Calculated properties

With transition-state theory on rev-vdW-DF2//r2SCAN+rVV10 (no better than guessing on published processes), we obtain for the initial uptake of (1,3-cyclohexadiene)(p-cymene)ruthenium after the inhibitor (dimethylamino)trimethylsilane (100 Pa; a full layer wherever it stays) on bare Ru(0001) versus methylated amorphous SiO2 (a model of SiOCH), with 2.8 Si-CH3 and 1.4 OH per nm² (precursor at 10 Pa) (remark: this method missed its lab check on sticking probabilities; first steps on ideal surfaces, not a film's selectivity; one patch of a glass that a learned potential made; the slab may have a lower form; this approach missed its lab check on selectivity; uptake on Ru(0001) is rough; uptake on SiOCH is rough) an orders of magnitude by which uptake on Ru(0001) is faster than on SiOCH at 150 °C of 1.6.